Computed values

Q: What does r²SCAN+rVV10 give for LiAgF4 (I4/mcm)?
A: The F2 release energy is 2.08 eV per molecule and the weight fraction released as F2 in the first step is 10.0 %.

Task: estimate the r²SCAN result for YNiF7 (P21).
Answer: F2 release energy 0.77 eV per molecule and weight fraction released as F2 in the first step 6.8 %

Q: What does r²SCAN give for K3Pd2F12 (P-4m2)?
A: The F2 release energy is 0.66 eV per molecule and the weight fraction released as F2 in the first step is 3.4 %.

Q: What does r²SCAN give for BaAgF4 (I4/mcm)?
A: The F2 release energy is 3.43 eV per molecule and the weight fraction released as F2 in the first step is 3.9 %.

Q: What does r²SCAN+U give for CsCr2F11 (I222) (remark: the crystal is unstable)?
A: The F2 release energy is 1.15 eV per molecule.

Task: estimate the r²SCAN result for MgRhF7 (Imma).
Answer: F2 release energy 1.38 eV per molecule and weight fraction released as F2 in the first step 7.3 %

Task: estimate the r²SCAN result for CsRbAgF6 (I-4m2) (remark: the crystal is unstable).
Answer: F2 release energy 1.19 eV per molecule